Task: estimate the DD-PBE0 on HSE06 geometries result for Sb replacing Al (SbAl) in α-alumina (R3̄c, #167) (spin-1/2 center with charge +1 and roughly C3 symmetry) (remark: this charge is never the stable one).
Answer: summed spin population Σρ(Al) 0.00 electrons, summed spin population Σρ(O) 0.66 electrons and summed spin population Σρ(Sb) 0.34 electrons

Task: estimate the r²SCAN on HSE06 geometries result for a N self-interstitial (Nᵢ) in aluminum nitride (AlN) (spin-1/2 center with charge 0, near-Cs symmetry).
Answer: summed spin population Σρ(Al) 0.06 electrons and summed spin population Σρ(N) 0.94 electrons

Task: estimate the r²SCAN on HSE06 geometries result for Al on Si's site in HfSiO4 (I41/amd) (charge +1, spin 1, about C2 symmetry) (remark: a lower, rearranged state exists).
Answer: summed spin population Σρ(Al) -0.01 electrons, summed spin population Σρ(Hf) -0.05 electrons, summed spin population Σρ(O) 2.07 electrons and summed spin population Σρ(Si) -0.01 electrons

Task: estimate the r²SCAN on HSE06 geometries result for the C-Al pair (Cᵢ–Al_Si) in silicon (Si) (net charge 0, spin state S = 1/2, defect symmetry ~C2v).
Answer: summed spin population Σρ(Al) 0.00 electrons, summed spin population Σρ(C) 0.58 electrons and summed spin population Σρ(Si) 0.42 electrons